crystal	functional	length of the newly formed Ge–F bond in the second product [angstrom]	Ge–F Mayer bond order in the second product (new bond)	Hirshfeld (stockholder) charge on the second product's Ge atom [e]
gas-phase abstraction reaction of SiF4 with GeH3 to give SiF3 and GeH3F	ωB97X-D3(BJ)	1.75	0.92	0.41